crystal	case	theory	remark	trap level Et − Ev (4+/2+) [eV]
added Ru atom in a-Ge2As3Se5	most stable site in each amorphous cell, cell-averaged	DD-PBE0 on r²SCAN geometries	not checked against measurements; a learned potential made the glass; the guest binds to a flaw of the glass in some cells; charge or spin leaves the guest in some cells; a charge between them is left out, as it didn't stay on the guest; inside a band	-0.22